Cu3AsS4 [I-42m] by DFT (r2SCAN) → absorption edge at α = 10 μm⁻¹ 0.781 eV, optical reflectivity at a wavelength of 589 nm 29.77 %, 589 nm refractive index 3.105, imaginary part of the refractive index at 589 nm 0.913, 193 nm refractive index 2.430, imaginary part of the refractive index at 193 nm 1.270; vs observed: Cu3AsS4 (enargite, Pmn21): refractive index 3.14 (greatest principal value)
NiWO4 [P2/c], +2% biaxial strain in the (010) plane by vdW-DF2 → absorption edge at α = 10 μm⁻¹ 2.415 eV, optical reflectivity at a wavelength of 589 nm 26.05 %, 589 nm refractive index 3.066, imaginary part of the refractive index at 589 nm 0.232, 193 nm refractive index 1.724, imaginary part of the refractive index at 193 nm 1.054
Al6NP4As [P3m1], at 8 GPa by optB86b-vdW → absorption edge at α = 10 μm⁻¹ 3.406 eV, optical reflectivity at a wavelength of 589 nm 27.81 %, 589 nm refractive index 3.227, imaginary part of the refractive index at 589 nm 0.115, 193 nm refractive index 1.698, imaginary part of the refractive index at 193 nm 2.805
SrLa2PbO6 [R-3] by hybrid DFT (HSE06) → absorption edge at α = 10 μm⁻¹ 4.727 eV, optical reflectivity at a wavelength of 589 nm 10.80 %, 589 nm refractive index 1.979, imaginary part of the refractive index at 589 nm 0.000, 193 nm refractive index 2.373, imaginary part of the refractive index at 193 nm 0.178
ZrSeTe [I212121] by evGW@r²SCAN → absorption edge at α = 10 μm⁻¹ 3.000 eV, optical reflectivity at a wavelength of 589 nm 20.68 %, 589 nm refractive index 2.668, imaginary part of the refractive index at 589 nm 0.000, 193 nm refractive index 1.479, imaginary part of the refractive index at 193 nm 1.718
TiGeO4 [I-4m2] by DFT (PBEsol) → absorption edge at α = 10 μm⁻¹ 3.092 eV, optical reflectivity at a wavelength of 589 nm 18.72 %, 589 nm refractive index 2.525, imaginary part of the refractive index at 589 nm 0.000, 193 nm refractive index 2.719, imaginary part of the refractive index at 193 nm 0.831
Sr4GeSeBr2 [P2/m] by DFT (r2SCAN) → absorption edge at α = 10 μm⁻¹ 1.495 eV, optical reflectivity at a wavelength of 589 nm 22.88 %, 589 nm refractive index 2.539, imaginary part of the refractive index at 589 nm 0.803, 193 nm refractive index 1.863, imaginary part of the refractive index at 193 nm 0.984
PdTeO3 [P21/m], +2% biaxial strain in the (001) plane by hybrid DFT (HSE06) → absorption edge at α = 10 μm⁻¹ 3.375 eV, optical reflectivity at a wavelength of 589 nm 16.40 %, 589 nm refractive index 2.361, imaginary part of the refractive index at 589 nm 0.000, 193 nm refractive index 2.040, imaginary part of the refractive index at 193 nm 1.159
Cs2AlGaC4O12 [P-1], +1% uniaxial strain along [100] by hybrid DFT (HSE06) → absorption edge at α = 10 μm⁻¹ 7.149 eV, optical reflectivity at a wavelength of 589 nm 5.534 %, 589 nm refractive index 1.615, imaginary part of the refractive index at 589 nm 0.000, 193 nm refractive index 1.856, imaginary part of the refractive index at 193 nm 0.012
Rb2Ag2ZrSe4 [C222] by HSEsol → absorption edge at α = 10 μm⁻¹ 3.392 eV, optical reflectivity at a wavelength of 589 nm 17.15 %, 589 nm refractive index 2.414, imaginary part of the refractive index at 589 nm 0.000, 193 nm refractive index 1.840, imaginary part of the refractive index at 193 nm 1.165
CsAlSe2 [Immm], at 8 GPa by DFT (PBEsol) → absorption edge at α = 10 μm⁻¹ 3.378 eV, optical reflectivity at a wavelength of 589 nm 21.37 %, 589 nm refractive index 2.719, imaginary part of the refractive index at 589 nm 0.000, 193 nm refractive index 2.400, imaginary part of the refractive index at 193 nm 2.212
K2LiAlH6 [Fm-3m] by hybrid DFT (HSE06) → absorption edge at α = 10 μm⁻¹ 6.167 eV, optical reflectivity at a wavelength of 589 nm 8.332 %, 589 nm refractive index 1.812, imaginary part of the refractive index at 589 nm 0.000, 193 nm refractive index 3.180, imaginary part of the refractive index at 193 nm 0.558
K2NiF4-type Ba2SnO4, at 3 GPa by mBJ → absorption edge at α = 10 μm⁻¹ 5.471 eV, optical reflectivity at a wavelength of 589 nm 9.902 %, 589 nm refractive index 1.918, imaginary part of the refractive index at 589 nm 0.000, 193 nm refractive index 2.367, imaginary part of the refractive index at 193 nm 0.365
HfSn4S4Se6 [P3m1] by optPBE-vdW → absorption edge at α = 10 μm⁻¹ 1.733 eV, optical reflectivity at a wavelength of 589 nm 36.10 %, 589 nm refractive index 3.779, imaginary part of the refractive index at 589 nm 0.904, 193 nm refractive index 1.407, imaginary part of the refractive index at 193 nm 2.387
TiSeS4 [P2/m], -1.2% biaxial strain in the (100) plane by TASK → absorption edge at α = 10 μm⁻¹ 1.318 eV, optical reflectivity at a wavelength of 589 nm 42.22 %, 589 nm refractive index 2.581, imaginary part of the refractive index at 589 nm 2.246, 193 nm refractive index 1.098, imaginary part of the refractive index at 193 nm 2.340
Mg2Hg3S5 [I-4m2] by TASK → absorption edge at α = 10 μm⁻¹ 2.907 eV, optical reflectivity at a wavelength of 589 nm 20.48 %, 589 nm refractive index 2.623, imaginary part of the refractive index at 589 nm 0.260, 193 nm refractive index 1.851, imaginary part of the refractive index at 193 nm 0.323
Cu2B2S3Se [Pc], -3% uniaxial strain along [100] by hybrid DFT (HSE06) → absorption edge at α = 10 μm⁻¹ 3.716 eV, optical reflectivity at a wavelength of 589 nm 23.46 %, 589 nm refractive index 2.879, imaginary part of the refractive index at 589 nm 0.000, 193 nm refractive index 2.165, imaginary part of the refractive index at 193 nm 1.536
Sc4TeSe5 [C2] by hybrid DFT (HSE06) → absorption edge at α = 10 μm⁻¹ 2.198 eV, optical reflectivity at a wavelength of 589 nm 36.13 %, 589 nm refractive index 3.993, imaginary part of the refractive index at 589 nm 0.277, 193 nm refractive index 1.742, imaginary part of the refractive index at 193 nm 2.004
K2TiBr6 [I4/m] by hybrid DFT (HSE06) → absorption edge at α = 10 μm⁻¹ 3.060 eV, optical reflectivity at a wavelength of 589 nm 12.33 %, 589 nm refractive index 2.083, imaginary part of the refractive index at 589 nm 0.000, 193 nm refractive index 2.194, imaginary part of the refractive index at 193 nm 0.505
SeOCl2 [P21/m] by rev-vdW-DF2 → absorption edge at α = 10 μm⁻¹ 3.048 eV, optical reflectivity at a wavelength of 589 nm 18.07 %, 589 nm refractive index 2.478, imaginary part of the refractive index at 589 nm 0.000, 193 nm refractive index 1.711, imaginary part of the refractive index at 193 nm 0.313
chalcopyrite AgAlSe2, +1% uniaxial strain along [001] by hybrid DFT (HSE06) → absorption edge at α = 10 μm⁻¹ 3.839 eV, optical reflectivity at a wavelength of 589 nm 18.50 %, 589 nm refractive index 2.509, imaginary part of the refractive index at 589 nm 0.001, 193 nm refractive index 2.414, imaginary part of the refractive index at 193 nm 1.622; vs observed: unstrained AgAlSe2 (chalcopyrite, I-42d): refractive index 2.47
Ta2O5 [C2/m], at 3 GPa by DFT (r2SCAN) → absorption edge at α = 10 μm⁻¹ 3.684 eV, optical reflectivity at a wavelength of 589 nm 16.20 %, 589 nm refractive index 2.347, imaginary part of the refractive index at 589 nm 0.000, 193 nm refractive index 2.025, imaginary part of the refractive index at 193 nm 1.145; vs observed: Ta2O5 (phase not stated) at ambient pressure: refractive index 2.24 (single crystal, at 514.5 nm)
orthorhombic Sb2Se3 [Pnma] by r²SCAN+rVV10 → absorption edge at α = 10 μm⁻¹ 1.456 eV, optical reflectivity at a wavelength of 589 nm 49.84 %, 589 nm refractive index 5.153, imaginary part of the refractive index at 193 nm 1.759; vs observed: refractive index 5.132 (at 633 nm, crystalline state, ellipsometry)
Mg2PN3 [Cmce] by hybrid DFT (HSE06) → absorption edge at α = 10 μm⁻¹ 6.384 eV, optical reflectivity at a wavelength of 589 nm 12.01 %, 589 nm refractive index 2.061, imaginary part of the refractive index at 589 nm 0.000, 193 nm refractive index 2.736, imaginary part of the refractive index at 193 nm 0.163
Mg6TiS8 [Fm-3m] by hybrid DFT (HSE06) → absorption edge at α = 10 μm⁻¹ 2.603 eV, optical reflectivity at a wavelength of 589 nm 20.22 %, 589 nm refractive index 2.634, imaginary part of the refractive index at 589 nm 0.000, 193 nm refractive index 2.896, imaginary part of the refractive index at 193 nm 0.771
BaGe3Te4 [Pm] by SCAN0 → absorption edge at α = 10 μm⁻¹ 2.112 eV, optical reflectivity at a wavelength of 589 nm 38.08 %, 589 nm refractive index 4.170, imaginary part of the refractive index at 589 nm 0.456, 193 nm refractive index 1.434, imaginary part of the refractive index at 193 nm 2.358
RaPtCl6 [R-3m], +1.5% biaxial strain in the (0001) plane, other dimensions held by hybrid DFT (HSE06) → absorption edge at α = 10 μm⁻¹ 3.633 eV, optical reflectivity at a wavelength of 589 nm 11.84 %, 589 nm refractive index 2.049, imaginary part of the refractive index at 589 nm 0.000, 193 nm refractive index 1.624, imaginary part of the refractive index at 193 nm 0.711
Ag3PO4 [P-43n] by hybrid DFT (HSE06) → absorption edge at α = 10 μm⁻¹ 5.195 eV, optical reflectivity at a wavelength of 589 nm 8.690 %, 589 nm refractive index 1.836, imaginary part of the refractive index at 589 nm 0.008, 193 nm refractive index 2.168, imaginary part of the refractive index at 193 nm 0.452; vs observed: refractive index 1.975 (cubic H2_1, at 589 nm)
YSeCl [Pmmn] by r²SCAN+D3(BJ) → absorption edge at α = 10 μm⁻¹ 3.414 eV, optical reflectivity at a wavelength of 589 nm 16.64 %, 589 nm refractive index 2.378, imaginary part of the refractive index at 589 nm 0.000, 193 nm refractive index 2.266, imaginary part of the refractive index at 193 nm 1.131
Ti2PtNiSi2 [R3m], +2.4% uniaxial strain along [11-20] by DFT (r2SCAN) → absorption edge at α = 10 μm⁻¹ 1.573 eV, optical reflectivity at a wavelength of 589 nm 54.93 %, 589 nm refractive index 5.718, imaginary part of the refractive index at 589 nm 2.371, 193 nm refractive index 1.992, imaginary part of the refractive index at 193 nm 2.437
TlSrF3 [Pm-3m] by DD-PBE0 → absorption edge at α = 10 μm⁻¹ 7.846 eV, optical reflectivity at a wavelength of 589 nm 4.439 %, 589 nm refractive index 1.534, imaginary part of the refractive index at 589 nm 0.000, 193 nm refractive index 1.721, imaginary part of the refractive index at 193 nm 0.000
Ta2VO6 [P42/mnm], +1% biaxial strain in the (001) plane by r²SCANh (remark: not the ground state) → absorption edge at α = 10 μm⁻¹ 1.707 eV, optical reflectivity at a wavelength of 589 nm 26.54 %, 589 nm refractive index 2.719, imaginary part of the refractive index at 589 nm 0.987, 193 nm refractive index 2.381, imaginary part of the refractive index at 193 nm 1.173